DFT results

Within HSE06@PBE, trigonal AlBP2 [P3m1, no. 156] ((11-20)-plane biaxial strain: -0.5%) is found to have a calculated band gap of 1.03 eV.
rhombohedral ordered YSc0.5Al0.5N2 [R-3m, no. 166] was studied in DFT-PBEsol, where its density equals 5.285 g/cm³, its mean distance to the nearest neighbour equals 2.258 Å, its lattice constant a equals 3.252 Å, its lattice constant c equals 31.48 Å and its mean distance from the Al site to its 6 nearest neighbours equals 2.180 Å.